Calculated properties

| Formula | Space group | System | Theory | Remark | Result |
|---|---|---|---|---|---|
| I atom transfer from adsorbed AlClI3 to the Al-terminated NiAl(100) surface, leaving AlClI2* | - | - | harmonic transition-state theory on r2SCAN+rVV10//rev-vdW-DF2 | the same calculation in rev-vdW-DF2 missed its lab check on barriers; an adsorbate has partly split | log10 kf(200 °C) in s⁻¹ 11.6; log10 kf(300 °C) in s⁻¹ 11.7; log10 kf(400 °C) in s⁻¹ 11.8 |
| gas-phase dissociative electron attachment e⁻ + PtMe3(NH2) → PtMe3 + NH2⁻ | - | - | PBE0-D3(BJ)//ωB97X-D3(BJ) | not checked against measurements | thermodynamic threshold (T = 0 K) 1.95 eV |
| Ru (20-21)[1-210] STGB (hcp) | - | tension normal to the boundary at 0 K, lateral lattice fixed, 44-site bicrystal, minimum width 2.7 Å, boundary spacing 13 Å, 450 eV cutoff | RPBE | not checked against measurements; usually a few % past an instability | theoretical strength σth (maximum normal stress in tension) 33.4 GPa |
| IrO2 | P42/mnm | Ar migration by the interstitial mechanism, in the fastest direction, along [001] | r2SCAN+rVV10 + harmonic transition-state theory on rescaled r2SCAN geometries and vibrations | not checked against measurements; the small cell strains the saddle, raising its energy; most of the impurity would be trapped at vacancies, so a measured diffusivity would be lower | log₁₀ D (D in m²/s) at 100 °C -9.8; log₁₀ D (D in m²/s) at 400 °C -8.4; log₁₀ D (D in m²/s) at 800 °C -7.8; activation energy for diffusion from the Arrhenius slope at 400 °C 0.23 eV; log10 of the diffusion pre-exponential factor D0 (m²/s) at 400 °C -6.7 |
| amorphous SiO2 surface carrying 4.1 × 10¹⁴ OH/cm² | - | band of the Hf-N stretch of N bonded to two C and Hf (mixed with the rock of CH3 bonded to C; the higher in wavenumber of 2 such; one mode per cell) at the reacting site before the step O-H* + O-Hf(NEtMe)3* → (O)2Hf(NEtMe)2* + HNEtMe (earlier: Hf(NEtMe)4 binds at O-H and loses NEtMe as HNEtMe), cell area 1.5 nm² | r2SCAN+rVV10 | one small patch, and a learned potential made the glass | mean bond distance of the stretching bonds 2.008 Å; Cartesian spring constant between the bonded atoms along the internuclear axis 20.1 eV/Å²; proportion of the band due to the named motion 32 % |
| dangling bond on nitrogen bridging two silicon atoms, with chlorine introduced, near the interface of a Si4O5N2 film on (001)-oriented Si | - | within non-crystalline Si4O5N2, 4.5 Å from interface no. 2 | HSE06 | one site in one model; the site was built around H, so may be tight; a lower structure may be missing; not checked against measurements | energy change on passivation, with atoms exchanged with Cl2 molecules and the Fermi level at the centre of the silicon band gap (negative if energy is released) -0.21 eV; E(products) − E(reactants) for passivation by HCl yielding 1/2 H2, with εF at silicon midgap 0.76 eV |
| amorphous multicomponent oxide with In, Ga and Zn cations in a mole ratio of 2:1:2 | - | In atom (bonded to 5 O; 2.97 Å from the defect) at an O vacancy holding one H (charge +1; as H on metal; the missing O was bonded to 1 In, 1 Ga and 1 Zn; nearest metals Ga at 1.9 Å, Zn at 2.2 Å, Zn at 2.7 Å, In at 3.0 Å and Ga at 3.7 Å) | HSE06 on r2SCAN geometries | such values missed their lab check, which had only other elements; a learned potential made the glass | C_Q(¹¹⁵In) 205 MHz |
| saddle point for N migration into the Al-terminated (110) surface of Al3Ti | - | 10.0 N nm⁻² adsorbed layer with 7 atoms per cell, most weakly bound atom, between its lowest-energy site at depth 0 to 2.15 Å and that at depth 2.15 to 5 Å, other atoms of the layer left on the surface | rev-vdW-DF2 | the layer reconstructs the surface, and other reconstructions may be lower; a whole plane shifted sideways, so it may depend on the slab's size; the saddle leads to a state with a displaced host atom | height of N relative to the top atomic plane of the clean surface -0.84 Å; nearest-neighbor N–Al distance 1.90 Å; d(N–N) to the nearest other atom of the adlayer 2.71 Å; QTAIM charge of N -2.38 e |